potassium cadmium tin chloride K2CdSnCl6 (R3, rhombohedral), in the unit cell of K2CdSnBr6 / HSE06 / calculated smallest direct gap 3.561 eV / hole mass (harmonic mean over directions) 2.583 m_e
tin hafnium lead oxide Sn2HfPbO6 (R3, rhombohedral) / HSE06 / calculated smallest direct gap 1.892 eV
Ag2HgSiS4 (Pmn2_1, orthorhombic), (001)-plane biaxial strain: -4.5% / HSE06 / calculated smallest direct gap 1.658 eV / median energy of the optical transitions 6.772 eV / energy relative to the unstrained cell 26.43 meV/atom / mean in-plane stress, positive in tension -3.970 GPa
Sn2S3 (R-3m) / MS-B86bl (remark: doubtful: the gap is so narrow that the bands may be crossed or inverted) / calculated smallest direct gap 0.636 eV